Computed values

With HSE06, we obtain for interstitial H near the interface of non-crystalline SiO<sub>2</sub> on β-Ga<sub>2</sub>O<sub>3</sub>(-201) (5.9 Å into the amorphous SiO2 from interface 2, bonded to 1 O at charge +1, bonded to 1 Si at charge -1, Fermi level at the VBM of β-Ga2O3, against H2 molecules) (remark: one site in one model; includes a wider rearrangement of the stack; not converged with the cell's size; not checked against measurements) a formation energy (charge -1) of 4.04 eV.
With r2SCAN+rVV10//rev-vdW-DF2, we obtain for atomic O on Rh(111) pre-covered by 1,1,1,5,5,5-hexafluoropentane-2,4-dionate at 1.3 per nm² (1.57 nm² cell, hfac: hexafluoroacetylacetonate) (remark: the same calculation in rev-vdW-DF2 missed its lab check on clean surfaces; the slab's lower magnetic state isn't used) a formation energy (against H2O(g) and H2(g)) of 0.23 eV.
Calculations on NH2NH adsorbed on Ru(10-15) precovered with 1.8 (EtCp) per nm² (1.69 nm² cell) with rev-vdW-DF2 (remark: this method missed its lab check on clean surfaces) yield a formation energy (against NH3(g) and H2(g)) of 0.13 eV.
Calculations on interstitial H near the interface of orthorhombic Hf0.5Zr0.5O2(100) on amorphous Al2O3 (2.1 Å into the amorphous Al2O3 from interface 2, bonded to 1 O at charge +1, bonded to 1 Al at charge -1, Fermi level at the VBM of orthorhombic Hf0.5Zr0.5O2, against H2 molecules) with HISS (remark: one site in one model; not checked against measurements) yield a formation energy (charge +1) of -3.91 eV, a formation energy (charge 0) of 2.49 eV and a formation energy (charge -1) of 5.28 eV.